Calculated properties

compound  symmetry  method  plasma frequency [eV]  rms Fermi velocity [×10⁵ m/s]  resistivity times mean free path [×10⁻¹⁶ Ω m²]  lowest plasma frequency [eV]  highest plasma frequency [eV]  resistivity times mean free path along best axis [×10⁻¹⁶ Ω m²]
TiRuC  P-62m, #189  r²SCAN  3.76  3.17  11.7  2.27  5.67  5.23
Rh4AuZnGa2  P4/mmm, #123  r²SCAN  4.74  3.91  10.3  4.63  4.80  9.86
MgZrAu6  C2/m, #12  r²SCAN  4.22  6.19  18.2  3.55  4.87  14.2
CaReN2  P4/mmm, #123  r²SCAN  6.67  9.10  10.1  4.65  7.48  7.99
SrPd2GeSi  I4mm, #107  r²SCAN  5.35  6.32  11.3  5.24  5.57  10.9
Ca2Pd4GaAl3  P-4m2, #115  r²SCAN  5.25  6.76  12.7  3.99  5.77  10.4
LaSc5Ru4  P4/mmm, #123  r²SCAN  4.50  4.41  12.1  2.46  5.23  9.26
Mg3Pt12Ga  P4/mmm  r²SCAN  4.89  4.08  9.12  4.04  5.27  7.95
tetragonal InTe  I4/mcm  r2SCAN+rVV10  0.43  3.16  892  0.39  0.45  803
Ca2Ag7  Cmcm, #63  r²SCAN  4.66  7.13  17.0  4.39  5.07  15.2
SrCaPdSi3  Fmmm  r²SCAN  3.22  5.16  25.6  1.92  3.96  17.1
MnCoAlSi  Pmmm, #47  r²SCAN  4.74  5.31  12.0  4.43  5.09  9.95